Computed values

formula	space group	functional	cell length a [Å]	lattice constant c [Å]	crystallographic density D_x [g/cm3]	average nearest-neighbor distance [Å]	minimum interatomic distance [Å]
Ti4C2GeSn	P-6m2, #187	r²SCAN	3.128	13.29	5.996	2.307	2.125